First-principles data

According to DFT (PBEsol), RhAuCd4 (space group I422) has a calculated density of 10.54 g cm⁻³, a mean NN distance of 2.778 Å, a unit-cell edge length a of 6.478 Å, a cell parameter along the c axis of 5.630 Å and a mean Cd-site bond distance (CN = 15) of 3.236 Å.